Simulation summary

crystal & symmetry & system & method & remark & E$_{bind}$ for Y$_{Ca}^{0}$ + F$_{i}^{-}$ -> (Y$_{Ca}$-F$_{i}$)$^{-}$ (energy cost of separating the pair) [eV] \\
\hline
CaF2 & Fm-3m & Y on Ca's site next to interstitial F & HSE06 hybrid DFT & the host may rearrange around Y_Ca–F_i(-1) & 0.38 \\